formula & space group & system & theory & remark & heat of formation [eV/atom] \\
\hline
ordered Sn$_{0.25}$Ge$_{0.25}$Si$_{0.5}$O$_{2}$ & #6 & SL with (m, n) = (1, 1) & DFT-r2SCAN & doubtful: it includes the strain energy of another functional's geometry & -2.3 \\
ordered HfSi$_{0.5}$Ge$_{0.5}$O$_{4}$ & #82 & - & DFT-PBEsol & - & -3.0 \\